Crystal  Symmetry  Case  Method  Remark  Result
ordered K0.5Na0.5I  No. 166  Cl_I defect, 1 in 14  PET-OMat-S (machine-learned potential)  -  substitutional energy -0.89 eV
(1 0 0) LaIrGe3 surface  No. 107  8.9 Å film  PBEsol  doubtful: it includes the strain energy of another functional's geometry  surface formation energy 1.17 J/m2
Cs2GeI6  Fm-3m  -  PBE  doubtful: it includes the strain energy of another functional's geometry  formation energy from the elements -0.90 eV atom⁻¹
ordered Ga0.5Al0.5N  No. 156  -  r2SCAN+D3(BJ)  -  static dielectric constant κ 8.8
WP2 (tungsten diphosphide)  No. 12  (1 1 0) surface, 8.7 Å film  LDA  doubtful: it includes the strain energy of another functional's geometry  surface formation energy 1.80 J/m2
ordered Ta0.5Nb0.5N  No. 174  C_N defect, 1 in 18  PBEsol  -  density of states within about 0.4 eV of the Fermi energy 0.101 states/eV per atom
(0001) 4H-germanium surface  No. 194  6.7 Å film, hydrogen-capped  PBE  -  calculated lowest direct band-gap energy E_dir 0.591 eV
SiGe  Amm2  Ga substituting for Si (next to 4 Ge), under -1.2% of biaxial strain in the (100) plane ({110} on the underlying cubic axes), 1 in 16  rev-vdW-DF2  doubtful: it includes the strain energy of another functional's geometry  substitutional energy 0.25 eV